DFT results

r2SCAN+rVV10 run on HgPuSnCl6 (P312, no. 149) finished: electron effective mass = 3.00 mₑ
r2SCAN+rVV10 run on C26H36CoN2O14 (P-1, no. 2) finished: mean atomic volume = 9 A^3/atom
r2SCAN meta-GGA run on ScRh2Bi (Fm-3m, no. 225) finished: interband ε2 at 3 eV = 9.6, interband ε2 at 5 eV = 11
r2SCAN meta-GGA run on DyCo6Ge6 (P6/mmm, no. 191) finished: CIE 1976 lightness = 74, a* coordinate in CIELAB color space = -1, CIE b* = 0.00, CIELAB chroma C* = 1
r2SCAN meta-GGA run on Zr8O3N2 (C2/m, no. 12) finished: elastic constant C11 = 316 GPa, elastic constant C12 = 107 GPa, elastic constant C13 = 120 GPa, elastic constant C22 = 344 GPa, elastic constant C23 = 115 GPa, elastic constant C33 = 305 GPa
r2SCAN meta-GGA run on C12H12F12 (P-1, no. 2) finished: r2SCAN band gap before spin-orbit correction = 6.95 eV
r2SCAN meta-GGA run on La3AgZn3 (Imm2, no. 44) finished: distance between nearest zinc atoms = 2.69 Å, dNN(Ag–Zn) = 2.71 Å, dNN(La–Zn) = 3.15 Å
r2SCAN meta-GGA run on Mg2Pd6Te (P-62m, no. 189) finished: bulk modulus = 126 GPa
r2SCAN meta-GGA run on Zr4Ni3Pt (Pmm2, no. 25) finished: zirconium 4d density of states at the Fermi energy per eV per zirconium atom = 0.57, nickel 3d density of states at the Fermi energy per eV per nickel atom = 0.21, platinum 5d density of states at the Fermi energy per eV per platinum atom = 0.10
r2SCAN meta-GGA run on TiNbMn2 (P4/mmm, no. 123) finished: interband ε2 at 0.5 eV = 35, interband ε2 at 0.75 eV = 28, interband ε2 at 1 eV = 16, interband ε2 at 1.25 eV = 19, interband ε2 at 1.5 eV = 21, interband ε2 at 2 eV = 29
r2SCAN+rVV10 run on Tl2PaBr6 (P21/c, no. 14) finished: magnitude of ms(Pa) with SOC = 0.89 Bohr magnetons, total ms (with SOC) = 0.94 μB per formula unit
r2SCAN meta-GGA run on Na2SrTa2O7 (I4/mmm, no. 139) finished: principal EFG component Vzz at the Na site = -1.14 ×10²¹ V/m², ηQ(Na) = 0.00, magnitude of the Na quadrupole coupling constant = 2.87 MHz, highest Na NQR frequency = 1.43 MHz, principal EFG component Vzz at the Sr site = 1.62 ×10²¹ V/m², ηQ(Sr) = 0.00